DFT results

An In atom (bonded to 5 O; 3.92 Å from the defect) at interstitial H (charge +1; as a hydroxyl; nearest metals Zn at 2.4 Å, In at 2.6 Å, In at 2.7 Å, In at 2.8 Å and In at 3.4 Å) in a-InGaZnO (In:Ga:Zn = 3:1:1) was studied in r²SCAN (remark: such values missed their lab check, which had only other elements; a learned potential made the glass), where its ¹¹⁵In quadrupolar coupling constant C_Q equals 280 MHz and its η_Q equals 0.34.
An In atom (bonded to 6 O at 2.10 to 2.28 Å) in amorphous In-Zn mixed oxide with a molar In-to-Zn ratio of 2:1 (defect-free, quenched sample 4) was studied in LAK on r2SCAN geometries (remark: such values missed their lab check, which had only other elements; a learned potential made the glass), where its ¹¹⁵In quadrupolar coupling constant C_Q equals -162 MHz.
Within LAK on r2SCAN geometries, an In atom (bonded to 5 O; 2.48 Å from the defect) at interstitial H (charge -1; as H on metal; nearest metals Ga at 1.6 Å, Zn at 1.8 Å, In at 2.5 Å, Zn at 2.7 Å and Ga at 3.1 Å) in a-InGaZnO (In:Ga:Zn = 4:1:1) (remark: such values missed their lab check, which had only other elements; a learned potential made the glass; usually not the lowest form at this charge; includes a lasting rearrangement of the glass; the sign means little, as η is near 1) is found to have a ¹¹⁵In quadrupolar coupling constant C_Q of 232 MHz.
Within r²SCAN, an In atom (bonded to 6 O; 3.92 Å from the defect) at an O vacancy holding two H (charge +2; as one H on metal and a hydroxyl; the missing O was bonded to 4 Zn; nearest metals Zn at 1.9 Å, Zn at 1.9 Å, Zn at 2.0 Å, Zn at 2.0 Å and Ga at 3.6 Å) in a-InGaZnO (In:Ga:Zn = 5:1:6) (remark: such values missed their lab check, which had only other elements; a learned potential made the glass) is found to have a ¹¹⁵In quadrupolar coupling constant C_Q of 228 MHz and a η_Q of 0.79.
An In atom (bonded to 6 O; 2.85 Å from the defect) at an O vacancy (charge +2; the missing O was bonded to 1 In and 2 Ga; nearest metals In at 2.3 Å, Ga at 2.3 Å, Ga at 2.4 Å, In at 2.9 Å and In at 3.4 Å) in amorphous In-Ga-Zn oxide (In:Ga:Zn = 3:2:1) was studied in r²SCAN (remark: such values missed their lab check, which had only other elements; a learned potential made the glass; includes a lasting rearrangement of the glass), where its ¹¹⁵In quadrupolar coupling constant C_Q equals -212 MHz and its η_Q equals 0.33.
Within r2SCAN with semicore states, an In atom (bonded to 5 O at 2.02 to 2.28 Å) in amorphous In-Ga mixed oxide with a molar In-to-Ga ratio of 3:1 (defect-free, quenched sample 8) (remark: such values missed their lab check, which had only other elements; a learned potential made the glass) is found to have a ¹¹⁵In quadrupolar coupling constant C_Q of -257 MHz.
Within LAK on r2SCAN geometries, an In atom (bonded to 5 O at 2.09 to 2.26 Å) in amorphous In-Zn mixed oxide with a molar In-to-Zn ratio of 1:2 (defect-free, quenched sample 7) (remark: such values missed their lab check, which had only other elements; a learned potential made the glass) is found to have a ¹¹⁵In quadrupolar coupling constant C_Q of -95 MHz.
An In atom (bonded to 5 O; 3.07 Å from the defect) at an O vacancy with one H 2.6 Å away (charge -1; as H on metal; the missing O was bonded to 3 In; the metals nearest to the vacant site are In at 1.7 Å, In at 1.8 Å, In at 2.3 Å, In at 3.1 Å and Ga at 3.4 Å) in a-InGaZnO (In:Ga:Zn = 2:1:1) was studied in HSE06 on r2SCAN geometries (remark: such values missed their lab check, which had only other elements; a learned potential made the glass; it may ionize in a larger cell; metals trap two of the electrons, and in HSE06 such forms are almost never as stable as charge +1), where its ¹¹⁵In quadrupolar coupling constant C_Q equals 89 MHz.
Within r2SCAN with semicore states, an In atom (bonded to 5 O at 2.09 to 2.25 Å) in amorphous In-Zn mixed oxide with a molar In-to-Zn ratio of 5:1 (defect-free, quenched sample 6) (remark: such values missed their lab check, which had only other elements; a learned potential made the glass) is found to have a ¹¹⁵In quadrupolar coupling constant C_Q of 262 MHz.
An In atom (bonded to 5 O at 2.06 to 2.19 Å) in a-InGaZnO (In:Ga:Zn = 2:3:1) (defect-free, quenched sample 3) was studied in r2SCAN with semicore states (remark: such values missed their lab check, which had only other elements; a learned potential made the glass), where its ¹¹⁵In quadrupolar coupling constant C_Q equals -209 MHz.
Within r²SCAN, an In atom (bonded to 4 O; 2.76 Å from the defect) at interstitial H (charge -1; as H on metal; nearest metals In at 1.8 Å, Zn at 2.4 Å, Zn at 2.5 Å, In at 2.8 Å and Zn at 3.0 Å) in amorphous In-Ga-Zn oxide (In:Ga:Zn = 2:1:3) (remark: such values missed their lab check, which had only other elements; a learned potential made the glass; usually not the lowest form at this charge) is found to have a ¹¹⁵In quadrupolar coupling constant C_Q of 279 MHz and a η_Q of 0.82.
Within LAK on r2SCAN geometries, an In atom (bonded to 6 O at 2.13 to 2.27 Å) in amorphous In-Zn mixed oxide with a molar In-to-Zn ratio of 1:1 (defect-free, quenched sample 6) (remark: such values missed their lab check, which had only other elements; a learned potential made the glass) is found to have a ¹¹⁵In quadrupolar coupling constant C_Q of -80 MHz.